Crystal	Symmetry	System	Functional	Remark	Result	experiment
(111)-oriented fluorite-type CoSi<sub>2</sub> surface	Fm-3m, cubic	18.4 Å slab	r²SCAN	-	electron work function 5.24 eV	CoSi2 (Fm-3m): work function = 4.55 eV (polycrystal)
GeSb<sub>2</sub>Se<sub>2</sub>Te<sub>2</sub>	R3m, rhombohedral	neutral antisite Sb on the Te sublattice (6-fold site), pure-element reservoirs, 28-atom supercell	rev-vdW-DF2	-	formation enthalpy -0.48 eV	-
In2Ga3N5	C2	neutral N vacancy (site 1 of 3), 30-atom cell, from the pure elements	PBE+D3(BJ)	doubtful: it includes the strain energy of another functional's geometry	formation enthalpy 2.80 eV	-
ZnGePAs	R3m, rhombohedral	Ga at the Zn position, site fraction 1/7	DFT-LDA	-	substitution energy E<sub>sub</sub> -0.35 eV	-
MoN	P6<sub>3</sub>/mmc, hexagonal	neutral Mo vacancy (site 1 of 2), supercell of 32 atoms, under molybdenum-rich conditions	GGA-PBEsol	-	formation enthalpy 1.52 eV	-
(111)-oriented Ge surface	-	9.8-Å-thick slab passivated with hydrogen	PBE+D3	-	surface formation energy with respect to the bulk and H<sub>2</sub> molecules 0.408 J m⁻²	-
W<sub>2</sub>NbS<sub>4</sub>Se<sub>2</sub>	Cm, monoclinic	free-standing 2D crystal, 1 monolayer	optB88-vdW	-	calculated electronic band gap 0.00 eV	-
(100)-oriented ordered Na<sub>0.5</sub>Li<sub>0.5</sub>C surface	Imm2, orthorhombic	4.1 Å slab	HSE06@PBE	-	ionisation energy 5.63 eV	-
(010)-oriented Pb<sub>2</sub>ZrTiO<sub>6</sub> surface	Amm2, orthorhombic	4.0 Å slab	GGA-PBE	-	electron affinity 3.44 eV	-
Na<sub>3</sub>LiTa<sub>2</sub>Nb<sub>2</sub>O<sub>12</sub>	Cm, monoclinic	-	SevenNet-0+D3(BJ) (machine-learned potential)	-	formation enthalpy -2.43 eV atom⁻¹	-
(101)-oriented Li<sub>2</sub>PdH<sub>4</sub> surface	I4/mmm, tetragonal	14.7 Å slab	GGA-PBE	-	ionisation energy 5.45 eV	-
Sc<sub>2</sub>InAlGaN<sub>5</sub>	Imm2, orthorhombic	-	DFT-LDA	-	atomic volume 10.4 Å^3/atom	-
PtNiGeSi	Pmc2<sub>1</sub>, orthorhombic	-	GGA-PBEsol	-	density of states N(E) averaged over approximately E<sub>F</sub> ± 0.2 eV 0.255 states/eV per atom; Hill-averaged shear modulus G<sub>H</sub> 79.31 GPa; Young's modulus (Voigt–Reuss–Hill average) 206.3 GPa; Voigt-Reuss-Hill Poisson ratio ν<sub>VRH</sub> 0.301; polycrystalline P-wave velocity 5.149 km/s; polycrystalline shear wave velocity 2.749 km/s	-
Cu3Al2	C2/m	(001) surface, 12.9 Å film	GGA-PBE	-	density of states N(E) averaged over approximately E<sub>F</sub> ± 0.2 eV 0.309 states/eV per atom	-
(11-20)-oriented ordered Ta<sub>0.5</sub>Nb<sub>0.5</sub>N surface	P-6m2, hexagonal	7.4 Å slab	GGA-PBEsol	-	mean nearest-neighbour distance 2.090 Å; film thickness measured between the outermost atomic centers 5.866 Å; shortest interatomic distance 1.998 Å	-
(110)-oriented chalcopyrite AgInTe<sub>2</sub> surface	-	6.8 Å slab	GGA-PBE	-	calculated E<sub>g</sub>^dir 1.280 eV	bulk AgInTe2 (I-42d): smallest direct gap = 1.12 eV (300 K, absorption)